DFT results

MgZn2 in C2/c, (001) biaxial strain, ε = +0.5%; DFT (PBEsol); density of states within about 0.2 eV of the Fermi level 0.255 states/eV per atom; energy relative to the unstrained cell -0.114 meV/atom
D019 Ti3Sn in P63/mmc, +0.75% [0001] uniaxial strain; DFT (PBEsol) (remark: doubtful: the average over energy may be far from the value at the Fermi level itself, and can even change the other way); density of states within about 0.2 eV of the Fermi level 1.078 states/eV per atom
Pt6AgAu in P4/mmm, (001) biaxial strain, ε = -3%; TPSS; density of states within about 0.2 eV of the Fermi level 0.969 states/eV per atom
Rh4CuAl5 in P4/mmm, +2.4% biaxial strain parallel to (001), zero out-of-plane strain; WC (remark: doubtful); density of states within about 0.2 eV of the Fermi level 0.321 states/eV per atom
BaMg2LaCo in P4/mmm; BEEF-vdW; density of states within about 0.2 eV of the Fermi level 0.744 states/eV per atom
PdNb2Te6 in C2/m; r2SCAN meta-GGA; density of states within about 0.2 eV of the Fermi level 0.273 states/eV per atom
Zr2ScRu3 in Immm; r2SCAN meta-GGA; density of states within about 0.2 eV of the Fermi level 0.625 states/eV per atom
HfNi3Si4 in Pm, (010) biaxial strain, ε = -1.5%; HSE06 hybrid DFT; density of states within about 0.2 eV of the Fermi level 0.275 states/eV per atom
MnCu2SO6 in R3; AM05 (remark: doubtful); density of states within about 0.2 eV of the Fermi level 0.349 states/eV per atom; spin polarisation near the Fermi level 87.92 %; largest spin moment on one atom 4.139 μB
V2Ta2Mo3 in C2/m, using the V2W2Mo3 cell parameters; LDA (VWN); density of states within about 0.2 eV of the Fermi level 0.778 states/eV per atom
Hf4C3N in Cmmm; r2SCAN meta-GGA; density of states within about 0.2 eV of the Fermi level 0.146 states/eV per atom; shear modulus (Hill average) 210.0 GPa; Young's modulus (Hill average) 497.8 GPa; Poisson's ratio (Hill average) 0.185; longitudinal speed of sound in a polycrystal 6.468 km/s; transverse speed of sound in a polycrystal 4.020 km/s
Ru2Co2Cu2AlGa in P4mm; PBEsol+SOC; density of states within about 0.2 eV of the Fermi level 1.154 states/eV per atom; largest spin moment on one atom 1.046 μB; largest orbital moment on one atom, in size 0.066 μB